With DFT (LDA), we obtain for the (100) surface of MgZn2SSe2 in I-4m2 (6.0 Å film) an electron affinity χ of 4.02 eV.
Calculations on a (101)-oriented surface of ordered Li2S0.5Se0.5 in No. 123 (6.7 Å thick film) with hybrid DFT (HSE06) yield an electron affinity χ of 1.13 eV.
Calculations on a two-dimensional crystal of Pt3Se4Te2 in No. 8 (1-layer-thick film) with r²SCAN+D3(BJ)-ATM (remark: doubtful) yield an electron affinity χ of 3.98 eV.
With HISS, we obtain for a (110)-oriented surface of GaTaO4 in No. 30 (8.5 Å thick film) an electron affinity χ of 4.32 eV.
Calculations on a (110)-oriented surface of B2NP in No. 26 (5.0 Å thick film) with hybrid DFT (HSE06) yield an electron affinity χ of 2.74 eV.
Calculations on the (001) surface of pyrite-type FeTe2 in Pa-3 (9.3 Å film) with hybrid DFT (HSE06) (remark: doubtful: this k-mesh is coarse for a metal) yield an electron affinity χ of 4.03 eV.
With DFT (PBEsol), we obtain for a (110)-oriented surface of Cu2HgSiS2Se2 in No. 42 (8.3 Å thick film) an electron affinity χ of 5.41 eV.
With v2-sregTM, we obtain for a two-dimensional crystal of AsP in No. 156 (2 ML) (remark: doubtful) an electron affinity χ of 4.74 eV.
With r²SCAN+D3(BJ), we obtain for a sheet of Sc2BiSbTe6 in Cm (1 layer) (remark: doubtful) an electron affinity χ of 4.37 eV.
With DFT (r2SCAN), we obtain for a two-dimensional crystal of ZrW2O8 an electron affinity χ of 5.20 eV.
Calculations on a (010)-oriented surface of YMoN3 in No. 26 (11.8 Å thick film) with mTASK yield an electron affinity χ of 2.79 eV.
Calculations on the (110) surface of LiAlSe2 in I-42d (10.3 Å film) with DFT (r2SCAN) yield an electron affinity χ of 3.18 eV.
With rev-vdW-DF2, we obtain for a sheet of IrSF in P3m1 (1 layer) (remark: doubtful) an electron affinity χ of 3.99 eV.
Calculations on a (100)-oriented surface of MgHg2Te3 in No. 44 (9.2 Å thick film) with hybrid DFT (HSE06) yield an electron affinity χ of 3.86 eV.
With DFT (PBEsol), we obtain for the (100) surface of SnGe2 in C2/m (9.0 Å film, hydrogen-capped) an electron affinity χ of 4.14 eV.
With rVV10, we obtain for a two-dimensional crystal of ordered InSe0.5S0.5 in No. 31 (3 ML) an electron affinity χ of 5.17 eV.
Calculations on a (110) slab of CaCuBi (thickness ~9 Å, Mg replacing the outermost Ca atoms) with DFT (r2SCAN) yield an electron affinity χ of 3.83 eV.
Calculations on a (001) film of SrS (about 15 Å thick, with Pb for the outermost Sr) with HSEsol yield an electron affinity χ of 3.18 eV.
Calculations on a (10-11)-oriented surface of Hf2CN4 in No. 164 (5.7 Å thick film) with rMS-RPBEl yield an electron affinity χ of 2.31 eV.
Calculations on a (001)-oriented surface of In2HfCl2Br4 in No. 12 (11.9 Å thick film) with DFT (LDA) yield an electron affinity χ of 3.98 eV.
With r²SCAN+rVV10, we obtain for a (001) film of PbCl2 (about 9 Å thick, with Br for the outermost Cl) an electron affinity χ of 3.33 eV.
With vdW-DF3-opt2, we obtain for a (11-20)-oriented surface of Sr2AuN in No. 160 (7.6 Å thick film) an electron affinity χ of 2.30 eV.
Calculations on a (11-20)-oriented surface of SrAg2Te2 in No. 164 (9.3 Å thick film) with DFT (r2SCAN) yield an electron affinity χ of 2.92 eV.
Calculations on a (11-20)-oriented surface of ordered GeS0.5Se0.25Te0.25 in No. 160 (5.9 Å thick film) with DFT (PBEsol) yield an electron affinity χ of 4.24 eV.
Calculations on a (100)-oriented surface of ordered In0.4Ga0.6As0.2Sb0.8 in No. 44 (6.6 Å thick film) with DFT (r2SCAN) yield an electron affinity χ of 4.52 eV.
Calculations on a two-dimensional crystal of Pd2GeO6 with hybrid DFT (HSE06) yield an electron affinity χ of 5.93 eV.
Calculations on a (010)-oriented surface of InGa3N3As in No. 8 (3.5 Å thick film) with DFT (r2SCAN) yield an electron affinity χ of 3.29 eV.
Calculations on a (010)-oriented surface of Al2GaPAs2 in No. 44 (5.9 Å thick film) with HSE06@PBE yield an electron affinity χ of 4.62 eV.
Calculations on a (11-20)-oriented surface of RbScS2 in No. 166 (7.6 Å thick film) with hybrid DFT (HSE06) yield an electron affinity χ of 1.80 eV.
With HISS, we obtain for the (010) surface of Cd3ZnS3Te in Cm (6.2 Å film) an electron affinity χ of 3.44 eV.
Calculations on the (11-20) surface of SrFeO6I in P312 (10.4 Å film) with HISS (remark: not the ground state) yield an electron affinity χ of 5.07 eV.
With LAK, we obtain for a two-dimensional crystal of SbTeBr in No. 156 (2 ML) (remark: doubtful) an electron affinity χ of 5.80 eV.